DFT results

r2SCAN meta-GGA gives LuGaO₃ in P6₃cm a total magnetic moment per atom of 0.00 Bohr magnetons per atom.
r2SCAN meta-GGA gives NaNbS₂ in P6₃/mmc a total magnetic moment per atom of 0.00 Bohr magnetons per atom.
r2SCAN meta-GGA gives SrHgO₂ in R3̄m a total magnetic moment per atom of 0.00 Bohr magnetons per atom.
r2SCAN meta-GGA gives RbNaCa₂Re₂O₁₀ in P4/nmm a total magnetic moment per atom of 0.00 Bohr magnetons per atom.
HSE06 hybrid DFT gives K₃NaSn₂O₆ in C2/m a total magnetic moment per atom of 0.00 Bohr magnetons per atom.
DFT (PBEsol) predicts that Ta₄GeC₃ in P6₃/mmc has a total magnetic moment per atom of 0.00 Bohr magnetons per atom.
r2SCAN meta-GGA predicts that Rh₃Pt₄As₈P₆ in P2₁/c has a total magnetic moment per atom of 0.00 Bohr magnetons per atom.
r2SCAN meta-GGA gives ErCu₂Al₃ in P6/mmm (remark: 4f moments left out) a total magnetic moment per atom of 0.00 Bohr magnetons per atom.
HSE06 hybrid DFT predicts that LiY₇Ni₇TiF₄₀ in P1 (remark: the magnetic order is undecided) has a total magnetic moment per atom of 0.04 Bohr magnetons per atom.
r2SCAN+D4 gives Sb₃AsTe₂ in P3̄m1 a total magnetic moment per atom of 0.00 Bohr magnetons per atom.
HSE06 hybrid DFT gives Ca6IrCu5As6 in P-62m a total magnetic moment per atom of 0.00 Bohr magnetons per atom.
r2SCAN+rVV10 gives GeSi₁₁C₁₂ in Pm a total magnetic moment per atom of 0.00 Bohr magnetons per atom.
r2SCAN meta-GGA predicts that Rb₃AlO₃ in P1̄ has a total magnetic moment per atom of 0.00 Bohr magnetons per atom.
r2SCAN+rVV10 gives Rh₂Bi in P6₃/mmc a total magnetic moment per atom of 0.00 Bohr magnetons per atom.
r2SCAN+D4 gives YBi₆Te₅ in P3̄m1 a total magnetic moment per atom of 0.00 Bohr magnetons per atom.
r2SCAN+rVV10 gives Zn₈B₁₂O₂₅ in P4̄3m a total magnetic moment per atom of 0.00 Bohr magnetons per atom.